Simulation summary

With DFT-PBEsol, we obtain for neutral carbon at an interstitial site (Cᵢ) in CrPt₆In in P4/mmm, no. 123 (32-atom cell) a max. displacement of host atoms of 0.161 Å. Calculations on gallium incorporated on the vanadium sublattice (Ga_V) in Mg₂VO₄ in Fd-3m, no. 227 (1 in 4) with DFT-HSE06 yield a net μ_spin per cell of 2 μB and a maximum local spin moment of 0.938 μB.